Calculated properties

PET-OMAD-S+D3(BJ) (machine-learned potential) run on InGaAl2Sb4 (P-4m2), at 3 GPa finished: lowest zone-centre optic mode frequency (negative when imaginary) = 31.14 cm⁻¹, average κL at 300 K = 6.770 W/(m·K), 300 K lattice thermal conductivity (LTC) transverse to the c axis = 7.790 W/(m·K), lattice contribution to the c-axis thermal conductivity at 300 K = 4.729 W/(m·K), average κL at 300 K (isotopically pure) = 6.817 W/(m·K)
PBEsol run on KGaPH (P3m1, No. 156) finished: lowest zone-centre optic mode frequency (negative when imaginary) = 108.5 cm⁻¹, ⟨ε∞⟩ = 6.643, long-wavelength refractive index n∞ averaged over polarisation directions = 2.577, Δn (ne − no) = -0.577
r2SCAN run on Ti4Ta4CrMo (P-1), -1.2% biaxial strain in the (001) plane finished: lowest zone-centre optic mode frequency (negative when imaginary) = 87.04 cm⁻¹
HSE06 run on Cs₂TiF₄Cl₂ (C2/m, No. 12), pressurized to 3 GPa finished: lowest zone-centre optic mode frequency (negative when imaginary) = 43.45 cm⁻¹
PBEsol run on CdZn₂S₃ (Cc, No. 9), pressurized to 4 GPa finished: lowest zone-centre optic mode frequency (negative when imaginary) = 48.36 cm⁻¹, ⟨ε∞⟩ = 6.199, long-wavelength refractive index n∞ averaged over polarisation directions = 2.490
PBEsol run on β-TaNO (P21/c), -0.8% biaxial strain in the (010) plane finished: lowest zone-centre optic mode frequency (negative when imaginary) = 131.0 cm⁻¹, ⟨ε∞⟩ = 8.915, long-wavelength refractive index n∞ averaged over polarisation directions = 2.986
PBEsol run on PbSi₆C₂Ge₅ (R3m, No. 160) finished: lowest zone-centre optic mode frequency (negative when imaginary) = 37.50 cm⁻¹
HSE06 run on Nb₂VMn₃ (P4/mmm, No. 123), (110) biaxial strain, ε∥ = +3%, ε⊥ = 0 finished: lowest zone-centre optic mode frequency (negative when imaginary) = 105.9 cm⁻¹
PBEsol run on CuAlF₅ (Immm, No. 71) finished: lowest zone-centre optic mode frequency (negative when imaginary) = -44.37 cm⁻¹
r2SCAN run on Sc3CoAu2 (P4/mmm) finished: lowest zone-centre optic mode frequency (negative when imaginary) = 54.37 cm⁻¹
PET-MAD-S 1.6 (machine-learned potential) run on Rb2AuBr (Fm-3m) finished: lowest zone-centre optic mode frequency (negative when imaginary) = 55.71 cm⁻¹
r2SCAN run on TaNiCuAl (F4̄3m, No. 216) finished: lowest zone-centre optic mode frequency (negative when imaginary) = 146.2 cm⁻¹
r2SCAN run on BaCa (Cmmm, No. 65), constrained to the BaSr lattice finished: lowest zone-centre optic mode frequency (negative when imaginary) = 37.96 cm⁻¹
PET-OMat-S (machine-learned potential) run on CuNiO2 (C2/m), +1% biaxial strain in the (001) plane, other dimensions held finished: lowest zone-centre optic mode frequency (negative when imaginary) = 145.1 cm⁻¹
PET-OMAD-S (machine-learned potential) run on Rh3Ag2Sb (P-3m1) finished: lowest zone-centre optic mode frequency (negative when imaginary) = 81.81 cm⁻¹
LDA run on γ-germanium nitride (Fd3̄m, No. 227), +2% uniaxial strain parallel to [001] finished: lowest zone-centre optic mode frequency (negative when imaginary) = 150.2 cm⁻¹
r2SCAN run on Ta₂Nb₂CN (P3m1, No. 156), (112̄0) biaxial strain, ε∥ = +2%, ε⊥ = 0 finished: lowest zone-centre optic mode frequency (negative when imaginary) = 64.91 cm⁻¹
MACE-MPA-0 (machine-learned potential) run on Al2Tl2SSe3 (P3m1) finished: lowest zone-centre optic mode frequency (negative when imaginary) = 25.43 cm⁻¹
HSE06 run on SnSiC (P3̄m1, No. 164), +1.5% uniaxial strain parallel to [11̄00] finished: lowest zone-centre optic mode frequency (negative when imaginary) = 79.23 cm⁻¹
PBEsol run on Au₃In₂GaO₆ (C2/m, No. 12) finished: lowest zone-centre optic mode frequency (negative when imaginary) = 49.40 cm⁻¹
HSE06 run on InAl₃P₃Bi (P3m1, No. 156) finished: lowest zone-centre optic mode frequency (negative when imaginary) = 40.97 cm⁻¹
SevenNet-l3i5 (machine-learned potential) run on LiScSTe (Cc, No. 9) finished: lowest zone-centre optic mode frequency (negative when imaginary) = 56.14 cm⁻¹
PBEsol run on CaLa₂Ir (R3m, No. 160), pressurized to 4 GPa finished: lowest zone-centre optic mode frequency (negative when imaginary) = 68.54 cm⁻¹
PBEsol run on HfZrO4 (Cmmm), +1% biaxial strain in the (100) plane finished: lowest zone-centre optic mode frequency (negative when imaginary) = 106.7 cm⁻¹, average κL at 300 K = 15.49 W/(m·K), average κL at 300 K (isotopically pure) = 15.62 W/(m·K)